According to harmonic transition-state theory on r2SCAN+rVV10//rev-vdW-DF2, the loss of one H atom from adsorbed CH3CHC(O)CHCCHC to the Ru(0001) surface, leaving CH2CHC(O)CHCCHC* and H* (remark: the same calculation in rev-vdW-DF2 missed its lab check on barriers) has a log10(k1/s⁻¹), forward step, T = 200 °C of 10.7, a log10(k1/s⁻¹), forward step, T = 300 °C of 11.1, a log10(k1/s⁻¹), forward step, T = 400 °C of 11.3 and a log10 of the reverse rate constant in s⁻¹ at 300 °C, per site at unit coverages of 4.6.